rev-vdW-DF2 run on subsurface interstitial O under the Al-terminated NiAl(100) surface, 1.5 O atoms/nm², most stable site 2.15 to 4.3 Å deep finished: largest displacement of a host atom = 0.49 Å, strain energy of the host lattice = 1.39 eV
rev-vdW-DF2 run on atomic N on the stepped Ir(211) surface, most favorable site of the most weakly adsorbed atom at a surface coverage of 9.6 N atoms per nm² (7 per supercell), the rest left on the surface (remark: metastable, as a structure with two adatoms bonded lies lower) finished: largest displacement of a host atom (in the cell, from all its N atoms together) = 0.47 Å, strain energy of the host lattice (in the cell, from all its N atoms together) = 1.97 eV
rev-vdW-DF2 run on transition state for diffusion of H into the stepped Rh(211) surface, H coverage 1.4 × 10¹⁴ cm⁻², lowest-energy adsorption site ↔ lowest-energy subsurface site no deeper than 2.15 Å finished: largest displacement of a host atom = 0.20 Å, strain energy of the host lattice = 0.31 eV
rev-vdW-DF2 run on Si-terminated RhSi(011) (MnP type) with subsurface interstitial B, axis order b < a < c, 1.3 nm⁻² of B, most stable site (depth 2.15–4.3 Å) finished: largest displacement of a host atom = 0.36 Å, strain energy of the host lattice = 0.85 eV